Calculated properties

crystal; symmetry; case; method; remark; result
wurtzite beryllium monoxide; P63mc; -1% equibiaxial strain in (10-10); MS-B86bl; -; "elastic strain energy 2.225 meV per atom; half-trace of the in-plane stress tensor (compression negative) -5.044 GPa"
SiTe2 (silicon ditelluride); Ibam; -0.75% equibiaxial strain in (001); rVV10; -; "elastic strain energy 0.372 meV per atom; half-trace of the in-plane stress tensor (compression negative) -0.249 GPa"
Al3PAs2; P3m1; -1% uniaxial strain along [1-100]; r2SCAN meta-GGA; -; "elastic strain energy 0.864 meV per atom; uniaxial stress (tension positive) -1.249 GPa"
wurtzite cadmium monoxide; -; uniaxial [1-100] strain of -1%; DFT (PBEsol); -; "elastic strain energy 0.235 meV per atom; uniaxial stress (tension positive) -0.434 GPa"
Mg2PbSiSb4; I-4; +0.8% equibiaxial strain in (001); DFT (PBEsol); -; "elastic strain energy 0.565 meV per atom; half-trace of the in-plane stress tensor (compression negative) 0.342 GPa"
BC8 elemental silicon; -; +1.5% equibiaxial strain in (110); PET-OMat-S (machine-learned potential); -; "elastic strain energy 4.562 meV per atom; half-trace of the in-plane stress tensor (compression negative) 2.581 GPa"
InSn; P4/mmm; -2% uniaxial strain along [100]; HSE06 hybrid DFT; doubtful: the k-mesh, or the interpolation on it, may be too coarse; "elastic strain energy 3.848 meV per atom; uniaxial stress (tension positive) -2.446 GPa"
Hf2GeN4; I-42d; +2.4% uniaxial strain along [001]; BEEF-vdW; -; "elastic strain energy 4.519 meV per atom; uniaxial stress (tension positive) 4.615 GPa"
B3 magnesium selenide; -; (001)-plane biaxial strain: +2.4%, cell clamped out of plane; DFT (PBEsol); -; "elastic strain energy 8.501 meV per atom; half-trace of the in-plane stress tensor (compression negative) 2.217 GPa"
ScIn3GaN5; R3m; -0.75% equibiaxial strain in (0001); DFT (PBEsol); -; "elastic strain energy 1.446 meV per atom; half-trace of the in-plane stress tensor (compression negative) -2.166 GPa"
RbCl2F; P4/mmm; +1% uniaxial strain along [100]; vdW-DF-C09; -; "elastic strain energy 0.226 meV per atom; uniaxial stress (tension positive) 0.290 GPa"
tetragonal SrC2; I4/mmm; +1.2% biaxial strain in the (110) plane; r2SCAN meta-GGA; -; "elastic strain energy 2.376 meV per atom; half-trace of the in-plane stress tensor (compression negative) 1.677 GPa"
Fe5Ni; P4/mmm; +3% uniaxial strain along [001]; PET-OMat-S (machine-learned potential); not the ground state; "elastic strain energy 6.087 meV per atom; uniaxial stress (tension positive) 6.022 GPa"
In5Ga2P5As2; R3m; -0.75% equibiaxial strain in (0001); DFT (PBEsol); -; "elastic strain energy 1.215 meV per atom; half-trace of the in-plane stress tensor (compression negative) -1.065 GPa"
Ge3Si7; Imm2; +1% uniaxial strain along [010], other dimensions held; Tersoff (force field); -; "elastic strain energy 1.106 meV per atom; uniaxial stress (tension positive) 1.704 GPa"
Ga4Se3S5; P1; -1.2% biaxial strain in the (001) plane; DFT (PBEsol); -; "elastic strain energy 1.238 meV per atom; half-trace of the in-plane stress tensor (compression negative) -0.762 GPa"
ZnIn2Se4 (zinc indium selenide); P-42m; +1% equibiaxial strain in (001); optB88-vdW+U; -; "elastic strain energy 0.678 meV per atom; half-trace of the in-plane stress tensor (compression negative) 0.448 GPa"
Sr4ZrPb3O12; P-1; +0.8% equibiaxial strain in (010); r2SCAN+SOC; -; "elastic strain energy 1.294 meV per atom; half-trace of the in-plane stress tensor (compression negative) 1.771 GPa"
ZrTiPt2Si2; P-4m2; -1.5% equibiaxial strain in (001); DFT (PBEsol); -; "elastic strain energy 5.751 meV per atom; half-trace of the in-plane stress tensor (compression negative) -3.423 GPa"
LaTiTaO6; P-31c; -0.5% equibiaxial strain in (0001); DFT (PBEsol); -; "elastic strain energy 0.639 meV per atom; half-trace of the in-plane stress tensor (compression negative) -1.541 GPa"
Zn3CdO2S2; C2; +1% equibiaxial strain in (001); PET-OMAD-S+D3(BJ) (machine-learned potential); -; "elastic strain energy 0.999 meV per atom; half-trace of the in-plane stress tensor (compression negative) 1.026 GPa"
cubic double perovskite strontium aluminum niobate; -; uniaxial [111] strain of +1.5%; r2SCAN+D3(BJ)+SOC; -; "elastic strain energy 2.536 meV per atom; uniaxial stress (tension positive) 4.627 GPa"
alpha-B; R-3m; -1.5% uniaxial strain along [11-20]; DFT (PBEsol); -; "elastic strain energy 2.397 meV per atom; uniaxial stress (tension positive) -7.165 GPa"
BiTeF; P3m1; +1.6% uniaxial strain along [11-20], other dimensions held; r2SCAN+D3(BJ)-ATM+SOC; -; "elastic strain energy 1.820 meV per atom; uniaxial stress (tension positive) 1.425 GPa"
In4AlPAs4; Imm2; uniaxial [100] strain of +1%; DFT (PBEsol); -; "elastic strain energy 0.658 meV per atom; uniaxial stress (tension positive) 0.795 GPa"
RbTaF3; Pm-3m; -2.25% biaxial strain in the (001) plane; r2SCAN meta-GGA; doubtful; elastic strain energy 5.282 meV per atom
Hf2ZrSSe5; Cm; -2% equibiaxial strain in (001); r2SCAN+D3(BJ); -; "elastic strain energy 9.560 meV per atom; half-trace of the in-plane stress tensor (compression negative) -3.181 GPa"
Mg2Cd3S4Se; Imm2; +0.75% equibiaxial strain in (001); PET-OMAD-S (machine-learned potential); -; "elastic strain energy 0.364 meV per atom; half-trace of the in-plane stress tensor (compression negative) 0.317 GPa"
As2Se3 (arsenic(III) selenide); R-3m; +1.2% equibiaxial strain in (0001); optPBE-vdW; -; "elastic strain energy 2.191 meV per atom; half-trace of the in-plane stress tensor (compression negative) 1.210 GPa"
SrAl2C2; P-3m1; +2.4% equibiaxial strain in (0001); r2SCAN meta-GGA; -; "elastic strain energy 14.36 meV per atom; half-trace of the in-plane stress tensor (compression negative) 6.490 GPa"
LaIrH6; R-3m; -1.2% equibiaxial strain in (11-20); vdW-DF-cx; -; "elastic strain energy 1.325 meV per atom; half-trace of the in-plane stress tensor (compression negative) -1.968 GPa"
Ca2AsPS6; R3; -0.5% equibiaxial strain in (0001); rVV10; -; "elastic strain energy 0.336 meV per atom; half-trace of the in-plane stress tensor (compression negative) -0.442 GPa"